Ir_Ti defect at a depth of 0.6 Å in Si/Ti-terminated C54-TiSi2(131), unit cell with a < b < c
functional: rev-vdW-DF2
signed vertical distance of Ir above the clean slab's top atoms: -0.84 Å
off-center displacement of Ir: 0.23 Å
nearest-neighbor Ir–Si distance: 2.47 Å
q_Bader(Ir): -1.36 e
largest atomic displacement in the host lattice: 0.13 Å